First-principles data

Au2Cu2AlIn3Te8 in C2 was studied in PET-OMat-S (machine-learned potential), where its Hill shear modulus equals 16.78 GPa, its Young's modulus (Voigt–Reuss–Hill average) equals 44.62 GPa, its largest normal-mode wavenumber at the simulation cell's Brillouin-zone center equals 276.0 cm^-1, its energy of mixing ΔE_mix (reference states: AuCuIn2Te4 and AuCuAl2Te4, both in space group I-4) equals 5.242 meV/atom, its polycrystalline Poisson's ratio ν (Hill average) equals 0.329 and its polycrystalline P-wave velocity equals 3.257 km s⁻¹. Within PET-MAD-S 1.6 (machine-learned potential), Ta3NbN5 in Cm is found to have a Hill shear modulus of 127.4 GPa, a Young's modulus (Voigt–Reuss–Hill average) of 329.4 GPa, a largest normal-mode wavenumber at the simulation cell's Brillouin-zone center of 638.8 cm^-1, an energy of mixing ΔE_mix (reference states: Ta4N5 and Nb4N5, both in space group I4/m) of -11.04 meV/atom, a polycrystalline Poisson's ratio ν (Hill average) of 0.293 and a polycrystalline P-wave velocity of 6.128 km s⁻¹. CaMg11Pd in C2/m was studied in PET-OMAD-S (machine-learned potential), where its Hill shear modulus equals 21.43 GPa, its Young's modulus (Voigt–Reuss–Hill average) equals 54.39 GPa and its polycrystalline Poisson's ratio ν (Hill average) equals 0.269. KRbCoF6 in F-43m was studied in CHGNet 0.3.0 (machine-learned potential), where its Hill shear modulus equals 5.83 GPa, its Young's modulus (Voigt–Reuss–Hill average) equals 16.02 GPa, its largest normal-mode wavenumber at the simulation cell's Brillouin-zone center equals 423.6 cm^-1, its energy of mixing ΔE_mix (reference states: Rb2CoF6 and K2CoF6, both in space group Fm-3m) equals 1.726 meV/atom, its polycrystalline Poisson's ratio ν (Hill average) equals 0.373 and its polycrystalline P-wave velocity equals 2.984 km s⁻¹. Zn3CdHgSeTe4 in Pm was studied in Stillinger-Weber (force field), where its Hill shear modulus equals 20.83 GPa, its Young's modulus (Voigt–Reuss–Hill average) equals 55.21 GPa, its largest normal-mode wavenumber at the simulation cell's Brillouin-zone center equals 293.1 cm^-1, its energy of mixing ΔE_mix (reference states: Cd4HgSeTe4 and Zn4HgSeTe4, both in space group R3m) equals 15.00 meV/atom, its polycrystalline Poisson's ratio ν (Hill average) equals 0.326 and its polycrystalline P-wave velocity equals 3.588 km s⁻¹. Ir2RhAl4 in P2/m was studied in PET-MAD-S 1.6 (machine-learned potential), where its Hill shear modulus equals 74.55 GPa, its Young's modulus (Voigt–Reuss–Hill average) equals 194.8 GPa, its largest normal-mode wavenumber at the simulation cell's Brillouin-zone center equals 392.2 cm^-1, its energy of mixing ΔE_mix (reference states: Ir3Al4 and Rh3Al4, both in space group R-3m) equals 6.175 meV/atom, its polycrystalline Poisson's ratio ν (Hill average) equals 0.306 and its polycrystalline P-wave velocity equals 5.284 km s⁻¹. TaPt in P4/nmm was studied in MACE-MPA-0 (machine-learned potential), where its Hill shear modulus equals 78.52 GPa, its Young's modulus (Voigt–Reuss–Hill average) equals 210.7 GPa, its C11 equals 270.2 GPa, its C12 equals 211.8 GPa, its C13 equals 169.3 GPa and its C33 equals 356.9 GPa. CsRb3Li4Si2O8 in P1 was studied in SevenNet-0+D3(BJ) (machine-learned potential), where its Hill shear modulus equals 23.47 GPa, its Young's modulus (Voigt–Reuss–Hill average) equals 60.66 GPa, its largest normal-mode wavenumber at the simulation cell's Brillouin-zone center equals 939.1 cm^-1, its energy of mixing ΔE_mix (reference states: Rb2Li2SiO4 and Cs2Li2SiO4, both in space group P-1) equals -1.116 meV/atom, its polycrystalline Poisson's ratio ν (Hill average) equals 0.292 and its polycrystalline P-wave velocity equals 4.589 km s⁻¹. Co4Ni in I4/m was studied in PET-OMat-S (machine-learned potential), where its Hill shear modulus equals 94.83 GPa, its Young's modulus (Voigt–Reuss–Hill average) equals 239.6 GPa, its C11 equals 274.7 GPa, its C12 equals 104.3 GPa, its C13 equals 130.4 GPa and its C33 equals 240.1 GPa. SnSi6C7 in R3 was studied in PET-OMat-S (machine-learned potential), where its Hill shear modulus equals 161.5 GPa, its Young's modulus (Voigt–Reuss–Hill average) equals 378.2 GPa, its C11 equals 432.2 GPa, its C12 equals 85.13 GPa, its C13 equals 54.34 GPa and its C33 equals 471.7 GPa. Within DFT (PBEsol), Cd4SeTe2S in Pm is found to have a Hill shear modulus of 13.95 GPa, a Young's modulus (Voigt–Reuss–Hill average) of 38.09 GPa, a largest normal-mode wavenumber at the simulation cell's Brillouin-zone center of 252.4 cm^-1, an energy of mixing ΔE_mix (reference states: Cd4SeTe3 and Cd4SeS3, both in space group Amm2) of 24.63 meV/atom, a polycrystalline Poisson's ratio ν (Hill average) of 0.365 and a polycrystalline P-wave velocity of 3.426 km s⁻¹. Within MACE-MPA-0 (machine-learned potential), CsAgO in I4/mmm is found to have a Hill shear modulus of 5.34 GPa, a Young's modulus (Voigt–Reuss–Hill average) of 14.80 GPa, a C11 of 30.65 GPa, a C12 of 14.93 GPa, a C13 of 15.54 GPa and a C33 of 43.57 GPa. ZnCd5Se3TeS2 in Pm was studied in PET-MAD-S 1.6 (machine-learned potential), where its Hill shear modulus equals 17.23 GPa, its Young's modulus (Voigt–Reuss–Hill average) equals 46.41 GPa, its largest normal-mode wavenumber at the simulation cell's Brillouin-zone center equals 282.5 cm^-1, its energy of mixing ΔE_mix (reference states: ZnCd5Se3Te3 and ZnCd5Se3S3, both in space group Pm) equals 11.87 meV/atom, its polycrystalline Poisson's ratio ν (Hill average) equals 0.347 and its polycrystalline P-wave velocity equals 3.715 km s⁻¹. Within DFT (PBEsol), LuO2 in C2/m is found to have a Hill shear modulus of 75.88 GPa, a Young's modulus (Voigt–Reuss–Hill average) of 198.3 GPa, a polycrystalline Poisson's ratio ν (Hill average) of 0.307, a polycrystalline P-wave velocity of 5.328 km s⁻¹, a S-wave velocity of the polycrystalline material of 2.813 km s⁻¹ and a Debye temperature from elastic constants of 409.6 K. InGeTe3 in R-3 was studied in rVV10, where its Hill shear modulus equals 12.71 GPa, its Young's modulus (Voigt–Reuss–Hill average) equals 33.01 GPa, its C11 equals 63.55 GPa, its C12 equals 24.42 GPa, its C13 equals 13.83 GPa and its C33 equals 32.42 GPa. Ir2CoAl4 in R-3m was studied in SevenNet-l3i5 (machine-learned potential), where its Hill shear modulus equals 44.11 GPa, its Young's modulus (Voigt–Reuss–Hill average) equals 122.1 GPa, its C11 equals 244.1 GPa, its C12 equals 150.5 GPa, its C13 equals 134.0 GPa and its C33 equals 260.8 GPa.